{"formula": "vanadium telluride (VTe₂)", "case": "ultrathin sheet, +2.25% uniaxial strain in its plane, at right angles to a shortest lattice vector", "xc": "PET-OMat-S (machine-learned potential)", "strain energy E_s [meV per atom]": 2.408, "σ_2D (uniaxial, tensile positive) [N/m]": 0.904}
{"formula": "Pd₂Ni₆Ge₇Si", "sg": "Pm", "case": "+0.5% biaxial strain in the (001) plane", "xc": "SevenNet-0 (machine-learned potential)", "strain energy E_s [meV per atom]": 0.275, "average in-plane stress (σ_xx + σ_yy)/2 (tensile > 0) [GPa]": 0.608}
{"formula": "AlB2-type YB₂", "sg": "P6/mmm", "case": "+1% biaxial strain in the (0001) plane", "xc": "PET-MAD-S 1.6 (machine-learned potential)", "strain energy E_s [meV per atom]": 2.600, "average in-plane stress (σ_xx + σ_yy)/2 (tensile > 0) [GPa]": 3.373}
{"formula": "CdHgSTe", "sg": "R3m", "case": "+3% biaxial strain in the (0001) plane", "xc": "Stillinger-Weber (force field)", "strain energy E_s [meV per atom]": 15.02, "average in-plane stress (σ_xx + σ_yy)/2 (tensile > 0) [GPa]": 2.721}
{"formula": "MgCd₂SSe₂", "sg": "Imm2", "case": "-1.2% biaxial strain in the (001) plane", "xc": "AM05", "strain energy E_s [meV per atom]": 1.258, "average in-plane stress (σ_xx + σ_yy)/2 (tensile > 0) [GPa]": -0.579}
{"formula": "gallium aluminum arsenide (Ga₂AlAs₃)", "sg": "Imm2", "case": "-0.8% uniaxial strain along [010]", "xc": "PBEsol+D3(BJ)", "strain energy E_s [meV per atom]": 0.511, "uniaxial tensile stress (negative in compression) [GPa]": -0.918}
{"formula": "CuAu-ordered GaInP2", "sg": "P-4m2", "case": "+2.4% biaxial strain in the (001) plane, other dimensions held", "xc": "LDA", "strain energy E_s [meV per atom]": 13.36, "average in-plane stress (σ_xx + σ_yy)/2 (tensile > 0) [GPa]": 3.859}
{"formula": "scandium indium oxide (ScInO₃)", "sg": "R32", "case": "+1% uniaxial strain along [1-100]", "xc": "SevenNet-l3i5 (machine-learned potential)", "strain energy E_s [meV per atom]": 0.684, "uniaxial tensile stress (negative in compression) [GPa]": 1.738}
{"formula": "TaNbRu2", "sg": "P4/mmm", "case": "+1.5% biaxial strain in the (100) plane", "xc": "PET-OMat-S (machine-learned potential)", "strain energy E_s [meV per atom]": 8.129, "average in-plane stress (σ_xx + σ_yy)/2 (tensile > 0) [GPa]": 5.377}
{"formula": "rock-salt CaSe", "case": "+1.12% shear strain between [001] and [110]", "xc": "PBE+D3(BJ)", "strain energy E_s [meV per atom]": 0.267, "shear stress [GPa]": 0.303}
{"formula": "hafnium zirconium oxide (HfZrO₄)", "sg": "P2₁/m", "case": "+3.38% shear strain between [001] and [010]", "xc": "PBE", "strain energy E_s [meV per atom]": 2.313, "shear stress [GPa]": 1.903}
{"formula": "FeCoNi", "sg": "P3m1", "case": "+1.5% biaxial strain in the (0001) plane, other dimensions held", "xc": "PET-OMat-S (machine-learned potential)", "strain energy E_s [meV per atom]": 6.388, "average in-plane stress (σ_xx + σ_yy)/2 (tensile > 0) [GPa]": 5.896}
{"formula": "Mn₂SSe", "sg": "R-3m", "case": "+1.2% biaxial strain in the (11-20) plane", "xc": "MACE-MPA-0 (machine-learned potential)", "remark": "not the ground state", "strain energy E_s [meV per atom]": 1.702, "average in-plane stress (σ_xx + σ_yy)/2 (tensile > 0) [GPa]": 1.210}
{"formula": "Ba₂SrHfTi₂O₉", "sg": "Cmmm", "case": "+1% biaxial strain in the (001) plane", "xc": "MACE-MPA-0 (machine-learned potential)", "strain energy E_s [meV per atom]": 2.610, "average in-plane stress (σ_xx + σ_yy)/2 (tensile > 0) [GPa]": 3.044}
{"formula": "BO₂N", "case": "ultrathin sheet, -1% uniaxial strain in its plane, at right angles to a shortest lattice vector", "xc": "rev-vdW-DF2", "strain energy E_s [meV per atom]": 0.727, "σ_2D (uniaxial, tensile positive) [N/m]": -1.429}
{"formula": "mercury zinc telluride (HgZnTe₂)", "sg": "P-4m2", "case": "-4.5% uniaxial strain along [001]", "xc": "PBE", "strain energy E_s [meV per atom]": 6.016, "uniaxial tensile stress (negative in compression) [GPa]": -1.195}
{"formula": "Ruddlesden–Popper Sr₃Ru₂O₇", "sg": "I4/mmm", "case": "-1.2% uniaxial strain along [001]", "xc": "MACE-MPA-0 (machine-learned potential)", "strain energy E_s [meV per atom]": 0.780, "uniaxial tensile stress (negative in compression) [GPa]": -1.550}
{"formula": "GdN", "sg": "Fm-3m", "case": "-1.5% biaxial strain in the (001) plane", "xc": "PET-OMat-S (machine-learned potential)", "strain energy E_s [meV per atom]": 7.172, "average in-plane stress (σ_xx + σ_yy)/2 (tensile > 0) [GPa]": -5.181}
{"formula": "Fe4SbAs", "sg": "P4mm", "case": "-3.6% biaxial strain in the (110) plane, other dimensions held", "xc": "PET-OMat-S (machine-learned potential)", "strain energy E_s [meV per atom]": 38.49, "average in-plane stress (σ_xx + σ_yy)/2 (tensile > 0) [GPa]": -12.21}
{"formula": "magnesium cadmium zinc selenide (Mg₂CdZnSe₄)", "sg": "Pm", "case": "+1% uniaxial strain along [100]", "xc": "revPBE", "strain energy E_s [meV per atom]": 0.561, "uniaxial tensile stress (negative in compression) [GPa]": 0.654}
{"formula": "GeS", "case": "ultrathin sheet, -1.5% uniaxial strain along a shortest lattice vector", "xc": "PBE", "strain energy E_s [meV per atom]": 0.404, "σ_2D (uniaxial, tensile positive) [N/m]": -0.269}
{"formula": "HfSiO₄", "sg": "Cmmm", "case": "+2.4% biaxial strain in the (001) plane", "xc": "PET-MAD-S 1.6 (machine-learned potential)", "strain energy E_s [meV per atom]": 17.03, "average in-plane stress (σ_xx + σ_yy)/2 (tensile > 0) [GPa]": 10.72}
{"formula": "CuPt-ordered Ga₂PAs", "case": "+3% uniaxial strain along [0001]", "xc": "PBE", "strain energy E_s [meV per atom]": 7.843, "uniaxial tensile stress (negative in compression) [GPa]": 3.866}
{"formula": "SiSn", "sg": "R3m", "case": "-1.5% biaxial strain in the (0001) plane", "xc": "GFN1-xTB (tight binding)", "strain energy E_s [meV per atom]": 3.684, "average in-plane stress (σ_xx + σ_yy)/2 (tensile > 0) [GPa]": -1.405}
{"formula": "titanium cobalt nickel silicide (TiCoNiSi₆)", "sg": "P3m1", "case": "+3% shear strain between [0001] and [11-20]", "xc": "PET-OMat-S (machine-learned potential)", "strain energy E_s [meV per atom]": 3.440, "shear stress [GPa]": 2.603}
{"formula": "WMoN2", "sg": "P-3m1", "case": "+1% biaxial strain in the (0001) plane", "xc": "MACE-MPA-0 (machine-learned potential)", "strain energy E_s [meV per atom]": 5.578, "average in-plane stress (σ_xx + σ_yy)/2 (tensile > 0) [GPa]": 8.675}
{"formula": "zinc-blende CdS", "sg": "F-43m", "case": "+3% uniaxial strain along [001]", "xc": "PW91", "strain energy E_s [meV per atom]": 2.084, "uniaxial tensile stress (negative in compression) [GPa]": 0.938}
{"formula": "WMoS₂Te₂", "sg": "P-6m2", "case": "+0.75% shear strain between [11-20] and [0001]", "xc": "r²SCAN+rVV10", "strain energy E_s [meV per atom]": 0.063, "shear stress [GPa]": 0.129}
{"formula": "tungsten molybdenum silicide (W₂MoSi₆)", "sg": "C222", "case": "-1.2% biaxial strain in the (100) plane", "xc": "PET-OMAD-S (machine-learned potential)", "strain energy E_s [meV per atom]": 5.403, "average in-plane stress (σ_xx + σ_yy)/2 (tensile > 0) [GPa]": -5.713}
{"formula": "In₄Ga₂P₃As₃", "sg": "Cm", "case": "-0.75% uniaxial strain along [001]", "xc": "MACE-MPA-0 (machine-learned potential)", "strain energy E_s [meV per atom]": 0.341, "uniaxial tensile stress (negative in compression) [GPa]": -0.556}
{"formula": "Zr2SiGe", "sg": "Pmn21", "case": "-2% biaxial strain in the (001) plane", "xc": "PET-OMat-S (machine-learned potential)", "strain energy E_s [meV per atom]": 12.67, "average in-plane stress (σ_xx + σ_yy)/2 (tensile > 0) [GPa]": -5.729}
{"formula": "2H-WSe₂", "case": "+1.6% uniaxial strain along [1-100], other dimensions held", "xc": "PBE+D3(BJ)", "strain energy E_s [meV per atom]": 2.894, "uniaxial tensile stress (negative in compression) [GPa]": 3.070}